Calculated properties

crystal & symmetry & method & absorption cross section per unit volume of a small sphere in water from 400 to 700 nm [μm²/μm³] & absorption cross section per unit volume of a small sphere in water from 700 to 1350 nm [μm²/μm³] \\
\hline
SnIn$_{4}$Mg & No. 15 & DFT (r2SCAN) & 4.6 & 1.3 \\
Fe$_{5}$B$_{2}$ & No. 65 & DFT (r2SCAN) & 14 & 5.0 \\